First-principles data

Calculations on an O atom (bonded to 2 In, 1 Ga and 1 Zn at 1.85 to 2.48 Å) in InGaZnO4 (amorphous, low density, 4.75 g/cm³) (quenched, defect-free, sample ID 6) with r²SCAN (remark: such values missed their lab check; a learned potential made the glass) yield a C_Q (e²qQ/h) of ¹⁷O of 3.02 MHz and an electric-field-gradient (EFG) asymmetry η of 0.56.